Q: What does MS-B86bl give for Os₂SnZr (Fm3̄m, No. 225)?
A: The mean atomic volume is 16.8 A^3/atom.

Q: What does DFT-PBEsol give for GaNiSc (P6̄2m, No. 189) ([11̄00] axis strained uniaxially by -3%)?
A: The mean atomic volume is 15.0 A^3/atom.

Task: estimate the DFT-HSE06 result for FeInO₄ (I4₁md, No. 109) (remark: doubtful: this method may have relaxed the cell to another structure than the given one).
Answer: mean atomic volume 11.8 A^3/atom

Task: estimate the DFT-r2SCAN result for La3Au3Bi4 (I-43d) (at 1 GPa).
Answer: mean atomic volume 27.7 A^3/atom

Task: estimate the DFT-PBEsol result for FeNi₂V (P4/mmm, No. 123) (+1% isotropic strain within the (001) plane) (remark: doubtful).
Answer: mean atomic volume 11.0 A^3/atom

Task: estimate the GFN1-xTB (tight binding) result for ordered Sn₀.₁Ge₀.₃Si₀.₆ (I4̄m2, No. 119).
Answer: mean atomic volume 23.5 A^3/atom

Q: What does DFT-r2SCAN give for ordered AlP₀.₅As₀.₅ (R3̄m, No. 166)?
A: The mean atomic volume is 22.4 A^3/atom.

Q: What does MACE-MPA-0 (machine-learned potential) give for CrN₂W (Cm, No. 8)?
A: The mean atomic volume is 9.2 A^3/atom.

Task: estimate the PET-OMat-S (machine-learned potential) result for Co₇Mn (Im3̄m, No. 229).
Answer: mean atomic volume 11.3 A^3/atom

Q: What does DFT (LDA) give for Li2MnCl4 (I-42m)?
A: The mean atomic volume is 21.2 A^3/atom.

Q: What does DFT-PBE give for C₇HoNi₄Sr (P6₃mc, No. 186)?
A: The mean atomic volume is 11.8 A^3/atom.

Q: What does PET-OMAD-S (machine-learned potential) give for Mg4SSe3 (Amm2) (+2.4% biaxial strain in the (001) plane)?
A: The mean atomic volume is 25.4 A^3/atom.